| crystal | case | theory | remark | decadic logarithm of the rate per molecule (s⁻¹) at T = 200 °C with 100 Pa of the co-reactant | decadic logarithm of the rate per molecule (s⁻¹) at T = 300 °C with 100 Pa of the co-reactant | decadic logarithm of the rate per molecule (s⁻¹) at T = 400 °C with 100 Pa of the co-reactant |
|---|---|---|---|---|---|---|
| gas-phase reaction SiMe3(NHSiMe3) + H2O → SiMe3(OH) + SiMe3(NH2) | - | transition-state theory on CCSD(T)//PBE0-D3(BJ) | not checked against measurements; the barrier from the reactants' complex may be much higher | -11.5 | -9.2 | -7.6 |
| gas-phase reaction W(NtBu)2(NMe2)2 + NH3 → W(NtBu)2(NH2)(NMe2) + HNMe2 | - | transition-state theory on ωB97M(2)//PBE0-D3(BJ) | not checked against measurements; the barrier from the reactants' complex may be much higher | -4.1 | -3.1 | -2.4 |
| gas-phase reaction Ru(EtCp)2 + HF → Ru(EtCp)F + EtCpH | - | transition-state theory on r2SCAN-D4//PBE0-D3(BJ) | not checked against measurements; the saddle lies below the separated products; the barrier from the reactants' complex may be much higher | -14.6 | -10.2 | -7.2 |
| gas-phase reaction Pd(Me-amd)2 + H2O → Pd(OH)(Me-amd) + HMe-amd | Me-amd: N,N'-dimethylacetamidinato | transition-state theory on r2SCAN-D4//PBE0-D3(BJ) | not checked against measurements; the saddle lies below the separated products; the barrier from the reactants' complex may be much higher | -4.7 | -2.1 | -0.3 |
| the gas-phase reaction ZnMe2 + H2S → ZnMe(SH) + CH4 | - | transition-state theory on ωB97M(2)//PBE0-D3(BJ) | not checked against measurements; the barrier from the reactants' complex may be much higher | -6.2 | -4.5 | -3.3 |
| gas-phase reaction SiMe3(NEt2) + HF → SiMe3F + HNEt2 | - | transition-state theory on ωB97M-V//PBE0-D3(BJ) | not checked against measurements; the barrier from the reactants' complex may be much higher | 0.5 | 0.8 | 0.9 |
| gas-phase reaction MoCl4 + H2 → MoHCl3 + HCl | - | transition-state theory on ωB97M-V//PBE0-D3(BJ) | not checked against measurements; oxidative addition wasn't searched | -9.7 | -7.1 | -5.3 |
| gas-phase reaction In(NEtMe)3 + H2O → In(NEtMe)2(OH) + HNEtMe | - | transition-state theory on ωB97M(2)//PBE0-D3(BJ) | not checked against measurements; the saddle lies below the separated products; the reactants first form a complex; the barrier from the reactants' complex may be much higher | 6.9 | 6.0 | 5.4 |
| gas-phase reaction Sb(NEt2)3 + NH3 → Sb(NH2)(NEt2)2 + HNEt2 | - | transition-state theory on PBE0-D3(BJ) | not checked against measurements; the barrier from the reactants' complex may be much higher | -5.9 | -4.5 | -3.5 |
| gas-phase reaction MoCpMe(CO)3 + SiH4 → MoCpH(CO)3 + SiH3Me | - | transition-state theory on PBE0-D3(BJ) | not checked against measurements; oxidative addition wasn't searched | -17.7 | -14.2 | -11.7 |
| the gas-phase reaction SiH2I2 + HF → SiHFI2 + H2 | - | transition-state theory on CCSD(T)//PBE0-D3(BJ) | not checked against measurements; the barrier from the reactants' complex may be much higher | -12.3 | -9.6 | -7.6 |
| the gas-phase reaction SiMe4 + H2O → SiMe3(OH) + CH4 | - | transition-state theory on ωB97M-V//PBE0-D3(BJ) | not checked against measurements; the barrier from the reactants' complex may be much higher | -19.0 | -15.1 | -12.4 |
| the gas-phase reaction TaI5 + SiH4 → TaHI4 + SiH3I | - | transition-state theory on PBE0-D3(BJ) | not checked against measurements | -3.2 | -2.2 | -1.4 |
| gas-phase reaction Pt(MeCp)Me3 + NH3 → PtMe3(NH2) + MeCpH | - | transition-state theory on ωB97M-V//PBE0-D3(BJ) | not checked against measurements; the saddle lies below the separated products; the barrier from the reactants' complex may be much higher | -12.1 | -9.6 | -7.9 |
| gas-phase reaction SiMe2(OMe)2 + NH3 → SiMe(NH2)(OMe)2 + CH4 | - | transition-state theory on r2SCAN-D4//PBE0-D3(BJ) | not checked against measurements; the barrier from the reactants' complex may be much higher | -19.0 | -15.2 | -12.6 |
| gas-phase reaction Si3H8 + H2O → SiH2(SiH3)(OH) + SiH4 | - | transition-state theory on ωB97M-V//PBE0-D3(BJ) | not checked against measurements; the barrier from the reactants' complex may be much higher | -14.8 | -11.7 | -9.5 |
| gas-phase reaction TaBr5 + SiH4 → TaHBr4 + SiH3Br | - | transition-state theory on ωB97M-V//PBE0-D3(BJ) | not checked against measurements | -4.9 | -3.5 | -2.6 |
| gas-phase reaction Ir(C5Me5)(chd) + NH3 → Ir(NH2)(chd) + C5Me5H | chd: 1,3-cyclohexadiene | transition-state theory on ωB97M-V//PBE0-D3(BJ) | not checked against measurements; the saddle lies below the separated products; the barrier from the reactants' complex may be much higher | -19.7 | -15.9 | -13.2 |
| gas-phase reaction Pt(MeCp)Me3 + H2 → PtHMe3 + MeCpH | - | transition-state theory on PBE0-D3(BJ) | not checked against measurements; the saddle lies below the separated products; a species has a lower, rearranged form; oxidative addition wasn't searched | -11.8 | -9.1 | -7.2 |
| gas-phase reaction YCp3 + NH3 → YCp2(NH2) + CpH | - | transition-state theory on CCSD(T)//PBE0-D3(BJ) | not checked against measurements; the saddle lies below the separated products; the barrier from the reactants' complex may be much higher | -4.5 | -3.2 | -2.2 |
| gas-phase reaction SiMe3(NEt2) + H2O → SiMe3(OH) + HNEt2 | - | transition-state theory on ωB97M-V//PBE0-D3(BJ) | not checked against measurements; the barrier from the reactants' complex may be much higher | -7.8 | -6.2 | -5.0 |
| gas-phase reaction Ta(NtBu)(NEtMe)3 + H2 → Ta(NtBu)H(NEtMe)2 + HNEtMe | - | transition-state theory on ωB97M(2)//PBE0-D3(BJ) | not checked against measurements | -7.9 | -5.9 | -4.5 |
| the gas-phase reaction GaEt3 + NH3 → GaEt2(NH2) + C2H6 | - | transition-state theory on r2SCAN-D4//PBE0-D3(BJ) | not checked against measurements; the barrier from the reactants' complex may be much higher | -3.3 | -2.2 | -1.4 |
| gas-phase reaction SiH3(NMe2) + H2O → SiH3(OH) + HNMe2 | - | transition-state theory on CCSD(T)//PBE0-D3(BJ) | not checked against measurements; the barrier from the reactants' complex may be much higher | -5.7 | -4.3 | -3.3 |